First-principles data

- 2H-moly disulfide [P6_3/mmc], platinum atom occupying a molybdenum lattice site: r2SCAN+rVV10 closest platinum–sulfur distance, charge state +1 2.31 angstrom, displacement of Pt from the lattice site in charge state +1 0.52 angstrom, closest platinum–sulfur distance, charge state -2 2.31 angstrom, displacement of Pt from the lattice site in charge state -2 0.64 angstrom
- the reaction CHC* → CH* + C* on Si-terminated C54-TiSi2(111): optB88-vdW//rev-vdW-DF2 (remark: not checked against measurements; the surface itself rearranges) surface reaction energy ΔE, each adsorbate in its own cell -0.32 eV
- gaseous tricarbonyl(nitrosyl)cobalt (Co(CO)3(NO)), Co atom (bonded to N and 3 C), isolated molecule: RPBE ΔSCF on r2SCAN+rVV10 geometries (remark: less sure for a transition metal in a compound) core-level Co 2p3/2 binding-energy shift (relative to Co bonded to 7 C in gaseous CoCp(CO)2) 1.24 eV
- the gas-phase ion-pair formation e⁻ + mmp → CH3OCH2C(CH3)2⁺ + O⁻ + e⁻, parent molecule: 1-methoxy-2-methyl-2-propoxyl radical: PBE0-D3(BJ)//ωB97X-D3(BJ) (remark: not checked against measurements) 0 K thermochemical threshold energy 9.17 eV
- gas-phase dissociative ionization e⁻ + AlEtCl2 → AlEtCl + Cl⁺ + 2 e⁻: CCSD(T)//ωB97X-D3(BJ) (remark: not checked against measurements) 0 K thermochemical threshold energy 18.01 eV
- In-Ga-Zn oxide (amorphous, 2:1:1 metal atomic ratio), O atom (bonded to 2 In and 1 Ga; 3.30 Å from the defect) at an O vacancy (charge +2; the missing O was bonded to 3 In and 1 Zn; nearest metals Zn at 2.1 Å, In at 2.2 Å, In at 2.8 Å, In at 2.9 Å and Ga at 3.1 Å): r2SCAN (remark: such values missed their lab check; a learned potential made the glass; includes a lasting rearrangement of the glass) ¹⁷O quadrupole coupling constant (C_Q) 4.96 MHz, quadrupole asymmetry parameter η 0.50
- anatase polymorph of TiO2 with substitution of 1 Ti by Lu and 1 O by F in every 8 formula units, lowest arrangement found, stress-free, space group Cmm2, the ideal anatase cell's axes a ≤ b: LDA (remark: not checked against measurements; includes local shifts around the defects) avg. Ti polar shift ∥ a 0.000 angstrom, average Ti polar off-centering along b 0.000 angstrom, mean Ti polar displacement along the c axis 0.046 angstrom, ionic dipole moment per unit volume from formal charges 4.8 μC/cm²
- O-site-doped ZnO (P63mc, [Se]/([Se]+[O]) = 2.78%, N_Se = 1.2×10²¹ cm⁻³), periodic array of neutral dopants, at the undoped r2SCAN lattice, no spin-orbit coupling: TASK on r2SCAN geometries (remark: not checked against measurements) shift caused by doping in the lowest of the levels split from the top of the valence band -0.143 eV, spectral weight in the lowest-energy level arising from valence band edge splitting 39 %, shift of the second-lowest VBM sublevel (doped − undoped) 0.218 eV, share of the valence-band-edge spectral weight in the second-lowest split level 53 %